Calculated properties

At the GGA-PBEsol level, SrRhO6At (P312, no. 149) shows a lowest optical phonon at the zone centre (negative if imaginary) of 107.0 cm⁻¹.
According to MACE-MPA-0 (machine-learned potential), Ti2Ni2Zn3 (R-3m, no. 166) has a lowest optical phonon at the zone centre (negative if imaginary) of 90.97 cm⁻¹.
According to GGA-PBEsol, Y2S2Se (Immm, no. 71) has a lowest optical phonon at the zone centre (negative if imaginary) of 57.52 cm⁻¹.
At the MACE-MPA-0 (machine-learned potential) level, Co2AgCu (I4/mmm, no. 139) shows a lowest optical phonon at the zone centre (negative if imaginary) of 87.07 cm⁻¹.
At the PET-MAD-S 1.6+D3(BJ) (machine-learned potential) level, RbNaZnS2 (C2/c) shows a lowest optical phonon at the zone centre (negative if imaginary) of 38.28 cm⁻¹.
According to rVV10, Cr2PdTe6 (P-31m, no. 162) has a lowest optical phonon at the zone centre (negative if imaginary) of 57.29 cm⁻¹.
According to EAM (force field), Ag7Al3 (Pmm2, no. 25) has a lowest optical phonon at the zone centre (negative if imaginary) of 30.97 cm⁻¹.
At the PET-OMAD-S (machine-learned potential) level, Al2B2N3As (Cm, no. 8) shows a lowest optical phonon at the zone centre (negative if imaginary) of 71.28 cm⁻¹.